Crystal; Symmetry; Functional; Remark; Mixing energy relative to GaAl5As6 and GaAl5P6 in the Pmm2 structure [meV/atom]
Al5GaAs2P4; #6; r2SCAN; doubtful: it includes the strain energy of another functional's geometry; 4.754